Calculated properties

r2SCAN+U gives monoclinic Ga4V2O9 (C2/m, #12) a formation energy of -2.3 eV/atom.

DFT (r2SCAN) predicts that Na2Au2Sn (C2/c) has a formation energy of -0.4 eV/atom.

DFT (r2SCAN) gives orthorhombic ordered Ag2Se2.5S0.5 (Pmmn, #59) a formation energy of 0.0 eV/atom.

optB86b-vdW predicts that Li2TaN2F (P-3m1) has a formation energy of -1.8 eV/atom.

DFT (r2SCAN) predicts that tetragonal Y2Ag3 (I4/mmm, #139) has a formation energy of -0.3 eV/atom.

r2SCAN+rVV10 predicts that monoclinic LiBaB3S6 (Cc, #9) has a formation energy of -1.1 eV/atom.

r2SCAN+U gives brannerite-type CuV2O6 (C2/m) a formation energy of -2.0 eV/atom.

DFT (r2SCAN) predicts that VMnB3 (Cmcm) has a formation energy of -0.7 eV/atom.